* H-terminated Ge(001)-(2×1) except at the reaction site, reaction Sb(CH3)3(g) → Sb(CH3)2* + CH3* (dissociative adsorption) at the two atoms of one dimer (bare Ge and bare Ge), 2.56 nm² simulation cell: rev-vdW-DF2//r2SCAN+rVV10 (remark: r2SCAN+rVV10 missed its lab check on barriers; one fragment hasn't reached its own site) E_a from the adsorbed state 1.46 eV, apparent activation energy (TS relative to the separated reactants) 0.25 eV
* a-SiO2 with an areal fluorine density of 4.1×10¹⁴ cm⁻², ligand transfer F* + Al(C2H5)3 → C2H5* + AlF(C2H5)2, which hands C2H5 to a top Si atom (originally bonded to 3 O and 1 F), in-plane supercell area: 1.45 nm2: ωB97M-V//r2SCAN+rVV10 (remark: r2SCAN+rVV10 missed its lab check on barriers; a higher saddle may lie on the way; one patch of a glass that a learned potential made; the surface is metastable, as it has a lower form) E_a from the adsorbed state 0.95 eV, energy of the transition state relative to the isolated reactants 0.18 eV, energy barrier of the back reaction from the adsorbed products 1.42 eV
* fluorinated α-Al2O3(0001) with 10.2 F/nm², ligand transfer F* + GeCl4 → Cl* + GeFCl3, which hands Cl to a top Al atom (originally bonded to 2 O and 2 F), in-plane supercell area: 1.37 nm2: ωB97M-V//r2SCAN+rVV10 (remark: r2SCAN+rVV10 missed its lab check on barriers; the starting site has a lower form) E_a from the adsorbed state 0.48 eV, energy of the transition state relative to the isolated reactants 0.01 eV, energy barrier of the back reaction from the adsorbed products 0.48 eV
* non-crystalline Hf2Si2O5N2, reaction Hf-O + NH3 → Hf-NH2 + H-O of one molecule with one Hf-O bond, bond with min. E_TS among those tested: PBE0-D3(BJ) on r2SCAN+rVV10 geometries (remark: barely checked against measurements; a learned potential made the glass; probably about 0.2 eV too low, to judge by coupled cluster on molecules; the search is unsure in glasses with a metal; includes the molecule's move from another atom, where it may react more easily) activation energy relative to the molecule's lowest-energy state next to the bond 0.35 eV
* bare β-Si3N4(0001), reaction SiH2(NEt2)2 → SiH2(NEt2)* + NEt2* (dissociative adsorption), computational cell spanning 1.50 nm^2: HSE06-D3(BJ)//r2SCAN+rVV10 (remark: r2SCAN+rVV10 missed its lab check on barriers) activation energy E_a measured from the adsorbed state 2.89 eV, ΔE‡ relative to separated reactants -1.36 eV
* otherwise clean Si(001)-2×1, reaction GeH3* → GeH2* + H* (decomposition of an adsorbed fragment; the group's H moves to a surface Si atom that is three or more bonds from its site) at the two atoms of one dimer (Si-GeH3 and Ge-H), 2.36 nm² cell: RPBE//r2SCAN+rVV10 (remark: r2SCAN+rVV10 missed its lab check on barriers; a bare dimer is flat rather than buckled in some state; a lower path may exist; a spin crossing wasn't calculated; a structure isn't fully relaxed; may be too high, as neighbouring dimers tilt alike at a saddle) barrier height 0.92 eV, reverse activation energy 0.40 eV
* hydroxylated (110) face of rutile SnO2 with 4.7 terminal OH and 4.7 bridging OH per nm², reaction O-H* + InEt3 → O-InEt2* + C2H6 (first ligand exchange), 1.29 nm² simulation cell: HSE06-D3(BJ)//r2SCAN+rVV10 (remark: r2SCAN+rVV10 missed its lab check on barriers; a lower path may exist; charge probably enters the slab's conduction band, so it's sensitive to the k-mesh and method; other bonds change too; sensitive to the slab's thickness) E_a from the adsorbed state 0.30 eV, overall energy barrier including desorption (largest rise from any state to a later one) 0.30 eV
* H-covered Si(110) with one adatom bound to each topmost Si, etch step (*Si)(*SiH)2Si• + HBr(g) → (*Si)(*SiH)2SiBr + H(g) (the dangling bond taking Br from HBr), lateral cell size: 1.25 nm²: HSE06-D3(BJ)//r2SCAN+rVV10 (remark: this method missed its lab check on barriers; a lower path may exist; no saddle was found; semilocal DFT tends to lower or remove radicals' barriers) E_a (from the adsorbed state) 0.49 eV
* AlN(000-1) under H coverage, reaction Zn(C2H5)2(g) + H* → ZnC2H5* + C2H6(g) (exchange with a surface group; the molecule's C atom bonds to the surface group's H atom, and the rest of the molecule stays on the surface) at a surface N atom, 3/4 of top-layer atoms capped by H, 1.00 nm² supercell: HSE06-D3(BJ)//r2SCAN+rVV10 (remark: not checked against measurements) activation energy E_a measured from the adsorbed state 1.12 eV, ΔE‡ relative to separated reactants -0.28 eV, back-reaction barrier from the surface-bound products 1.16 eV, overall energy barrier including desorption (largest rise from any state to a subsequent one) 1.12 eV
* bare Pt(111) surface, reaction SiH2Cl* → SiH2* + Cl* (further dissociation; following SiH2Cl2 → SiH2Cl* + Cl*; the grafted Si is bonded to one Pt of the surface), 1.07 nm² simulation cell: r2SCAN+rVV10 (remark: not checked against measurements; its electronic state is in doubt) barrier height 0.41 eV, reverse activation energy 0.34 eV
* clean InN(10-10) surface, reaction Ga(C2H5)3(g) → Ga(C2H5)2* + C2H5* (dissociative adsorption; Ga(C2H5)2 goes to the N atom and C2H5 to the In atom) at two bonded surface atoms (bare In and bare N), 1.61 nm² simulation cell: RPBE//r2SCAN+rVV10 (remark: r2SCAN+rVV10 missed its lab check on barriers) E_a from the adsorbed state 0.04 eV, apparent activation energy (TS relative to the separated reactants) -0.25 eV, reverse activation energy 0.88 eV
* GaAs(110) clean surface, reaction H2S → SH* + H* (dissociative adsorption), 1.35 nm² simulation cell: RPBE//r2SCAN+rVV10 (remark: r2SCAN+rVV10 missed its lab check on barriers) E_a from the adsorbed state 0.95 eV, apparent activation energy (TS relative to the separated reactants) 0.71 eV, reverse activation energy 1.03 eV